DFT results

Task: estimate the TASK result for a nitrogen dangling bond with two Ga neighbours and one Al neighbour plus an added F atom, near the interface of Si3N4 grown on the polar faces of Al0.25Ga0.75N (d = 1.1 Å into Al0.25Ga0.75N, interface 2: N-polar Al0.25Ga0.75N(000-1)/Si3N4) (remark: one site in one model; a metastable level in HSE06; a lower structure may be missing; involves a charge at which the stack's own anions bond to each other; the carrier is trapped on other atoms nearby; the same calculation in HSE06 missed its lab check).
Answer: E_t − E_v (+4/+2), Al0.25Ga0.75N 0.36 eV, E_t − E_v (+2/+1), Al0.25Ga0.75N 1.11 eV and E_t − E_v (+2/0), Al0.25Ga0.75N 1.00 eV

Task: estimate the r²SCAN result for N_O near the Al2O3/Al0.25Ga0.75N(0001) interface (amorphous Al2O3 on Al0.25Ga0.75N(000-1) (N face), interface no. 2, 2.9 Å from the interface into the Al2O3, site with 3 Al nearest neighbours) (remark: one site in one model; a metastable level in HSE06; not converged with the cell's size; its depth differs with its charge; the same calculation in HSE06 missed its lab check).
Answer: E_t − E_v (+2/+1), Al0.25Ga0.75N 1.08 eV

Task: estimate the HISS result for Ga on Si's site near the interface of SiO2 on the polar faces of Al0.25Ga0.75N (2.0 Å into the amorphous SiO2 from interface 2, the N face, (000-1), of Al0.25Ga0.75N against SiO2, at a site bonded to 1 N + 3 O) (remark: one site in one model; not converged with the cell's size; a broken-symmetry spin state; the same calculation in HSE06 missed its lab check).
Answer: E_t − E_v (+1/0), Al0.25Ga0.75N 0.29 eV